{"formula": "zinc-blende Si0.5Ge0.5", "sg": "No. 216", "case": "V_Si–H_i pair, an ordered alloy, charge +1, C3v symmetry, local vibrational mode: the highest of 2, mainly a stretch of Ge-H", "xc": "RPBE at r2SCAN's lattice", "remark": "the cell may be too small", "harmonic wavenumber (64-site cell, one k-point) [cm-1]": 1945}